| Formula | Symmetry | Method | Remark | Result |
|---|---|---|---|---|
| AgSb2Te4 | R3m | r2SCAN+D4 | - | volume per atom 29.5 Å³/atom |
| hexagonal close-packed Pb | - | r²SCAN | - | heat of formation 0.01 eV atom⁻¹ |
| SmIrSi | Pnma | r²SCAN | - | heat of formation -1.06 eV atom⁻¹ |
| Si: silicon with 1 B added and 2 Si removed, structure 834f14 | - | Our DFT code (PBEsol) | - | energy relative to the starting structure -2.87 eV |
| monoclinic Cd3TeO6 | - | r²SCAN | - | volume per atom 12.6 Å³/atom |
| ZnTe, doped with 10^17.9 cm⁻³ P, grown at 700 °C with anion share 0.1 | - | VASP (PBEsol) | in holes, at the solubility limit | log10 of the doping limit in cm⁻³ 20.05 |
| LiLaS2 | R-3m | r2SCAN+rVV10 | - | volume per atom 30.2 Å³/atom |
| NaPb3 | Pm-3m | r2SCAN+rVV10 | - | heat of formation -0.15 eV atom⁻¹ |